Computed values

Task: estimate the r2SCAN+rVV10 result for CdI2-type GeS2.
Answer: total magnetic moment per atom 0.00 μB per atom